{"formula": "Ir2Ni6TiSi3", "sg": "Pm", "xc": "DFT (PBEsol)", "density of states within about 0.4 eV of the Fermi level [states/eV per atom]": 0.475}
{"formula": "ordered ZnTe0.5Se0.5", "sg": "R-3m", "xc": "DFT (PBEsol)", "density [g/cm³]": 6.828, "mean distance to the nearest neighbour [Å]": 2.699, "lattice constant a [Å]": 3.829, "lattice constant c [Å]": 19.39, "mean distance from the Zn site to its 6 nearest neighbours [Å]": 2.740}
{"formula": "NaCl-type tungsten mononitride", "xc": "WC", "density of states within about 0.2 eV of the Fermi level [states/eV per atom]": 0.637, "mean Fermi velocity [10⁵ m/s]": 8.395}
{"formula": "O4 Ta1 Ti1", "sg": "Cmmm", "xc": "DFT (PBEsol)", "density [g/cm³]": 7.299, "mean distance to the nearest neighbour [Å]": 1.996, "lattice constant a [Å]": 6.619, "lattice constant b [Å]": 6.749, "lattice constant c [Å]": 2.982, "mean distance from the Ta site to its 6 nearest neighbours [Å]": 2.013}
{"formula": "O6 Sc2 Sr1 Ti1", "sg": "Imm2", "xc": "MACE-MPA-0+D3(BJ) (machine-learned potential)", "lowest optical phonon at the zone centre (negative if imaginary) [cm⁻¹]": 95.97}
{"formula": "Ga2 Se1 Te3 Tl2", "sg": "Pma2", "xc": "DFT (PBE)", "hole mass (harmonic mean over directions) [m_e]": 0.581, "energy relative to the Fmm2 order [meV/atom]": 0.809}
{"formula": "Br1 Ge2 I1 P2 Sn2", "case": "sheet", "xc": "HSE06+D3(BJ)", "remark": "doubtful", "electron affinity [eV]": 4.12}
{"formula": "RbLaTa2O7", "sg": "P4/mmm", "xc": "DFT (PBEsol)", "remark": "doubtful", "hole mass (harmonic mean over directions) [m_e]": 1.231}
{"formula": "ordered Mg0.5Zn0.5O", "sg": "P3m1", "case": "biaxially strained by +0.5% in the (0001) plane", "xc": "MACE-MPA-0 (machine-learned potential)", "energy relative to the unstrained cell [meV/atom]": 0.387, "mean in-plane stress, positive in tension [GPa]": 1.004}
{"formula": "rhombohedral barium metatitanate", "sg": "R3m", "case": "biaxially strained by +1.5% in the (0001) plane", "xc": "MACE-MPA-0 (machine-learned potential)", "energy relative to the unstrained cell [meV/atom]": 5.112, "mean in-plane stress, positive in tension [GPa]": 3.881}
{"formula": "antiperovskite tetrairon mononitride", "case": "ferromagnetic", "xc": "PW91", "net magnetic moment [μB/atom]": 1.94, "experiment": "Fe4N (cubic, Pm-3m): saturation moment per atom 1.78 μB (low temperature)"}
{"formula": "In4 N5 Y1", "sg": "C2/m", "case": "cell parameters taken from YSc4N5", "xc": "r2SCAN meta-GGA", "lowest optical phonon at the zone centre (negative if imaginary) [cm⁻¹]": 126.8}
{"formula": "Co1 Fe5 Se6", "sg": "P-3m1", "xc": "PET-OMat-S (machine-learned potential)", "bulk modulus [GPa]": 91}
{"formula": "Hf1 N4 Nb3", "sg": "C2/c", "xc": "DFT (PBE)", "calculated band gap [eV]": 0.00}
{"formula": "Hf1 N3 Nb1 Zr1", "sg": "Imm2", "case": "biaxially strained by +0.8% in the (001) plane", "xc": "DFT (PBE)", "longest distance from Hf to its first shell of neighbours [Å]": 2.267, "strain normal to the (001) plane [%]": -0.658}
{"formula": "ordered Ge1.5Si1.5N4", "sg": "R3", "case": "biaxially strained by -0.8% in the (10-10) plane", "xc": "PBE0@PBE", "calculated band gap [eV]": 5.41}